Simulation summary

| crystal | system | functional | remark | log₁₀ A (pre-exponential factor A in s⁻¹, with zero-point correction, 900 °C) |
|---|---|---|---|---|
| hydrogenated amorphous silicon carbonitride (SiCN:H) with 39% H (modelled as Si36N22C28H54) | reaction Si-H + H2 → Si-H + H2 of one molecule with one Si-H bond, at one 1.49 Å bond picked for a low transition state, with the attacked Si bonded to 1 H, 2 N and 1 C, and the leaving H to 1 Si | transition-state theory on r2SCAN+rVV10 | not checked against measurements; the glass is a bond-switching model; other bonds change too; rough, as the saddle's unstable mode wasn't resolved; no tunnelling or back reaction | 10.2 |